First-principles data

Formula	Space group	Case	Theory	Result
PtLiAgSb	#216	-	AM05	E$_{form}$ -0.36 eV atom⁻¹
KIrS$_2$	#160	uniaxial strain ∥ [0001]: +3%	PET-OMAD-S+D3(BJ) (machine-learned potential)	E(ε) − E(0) 4.383 meV per atom; stress along the uniaxial loading direction (positive for tension) 2.477 GPa
MoCu3	P63/mmc	on the lattice of MoIr3	DFT-r2SCAN	calculated VBM–CBM gap 0.00 eV
MgInAlSe4	I-4	+0.5% biaxial strain in the (110) plane	DFT-r2SCAN	volume per atom 27.7 Å3/atom
Ba2ErBiO6	Fm-3m	-	DFT-r2SCAN	magnetic moment 0.30 Bohr magnetons per atom
Hf$_2$PtSe$_6$	#148	-	r2SCAN+D3(BJ)	lowest q = 0 optical phonon frequency ν$_{opt}$ (minus sign if imaginary) 37.19 cm^-1
GeS$_2$	#205	-	DFT (LDA)	density of states within about 0.4 eV of the Fermi energy 0.415 states/eV per atom
SrPdO$_3$	#12	with the lattice vectors of BaPdO$_3$	DFT-PBEsol	lowest q = 0 optical phonon frequency ν$_{opt}$ (minus sign if imaginary) -84.60 cm^-1; average ε$_∞$ 5.548; n$_∞$ (orientational average) 2.355